Calculated properties

r2SCAN+rVV10 run on bare Ge(100) in the p(2×2) buckled-dimer reconstruction, N atom (bonded to 2 C and Sn; one of 2 alike) of intact adsorbed Sn(NMe2)4, coverage 0.78 per nm² (remark: at best metastable, as a reacted form is lower) finished: shortest bond length N-C = 1.45 Å, longest bond length N-C = 1.46 Å, bond length N-Sn = 2.04 Å, height above the adsorbate-free surface's top heavy atom = 3.1 Å